Calculated properties

| crystal | case | method | remark | E$_{IS}$ − E(site⁰) − E(NH$_{3}$, gas) [eV] |
|---|---|---|---|---|
| a regular Ge-Ge bond near the interface of nitrided GeO2 on Ge(001) | 1.1 Å into the Ge from interface 2, total charge 0, reaction: among the atoms of Ge-Ge + NH3, a step that breaks Ge-N, Ge-Ge and N-H and forms Ge-H, Ge-H, Ge-O and Ge-N | r2SCAN | one path at one site in one model; an end point may not be fully relaxed; the path dips below its start; not checked against measurements | 0.52 |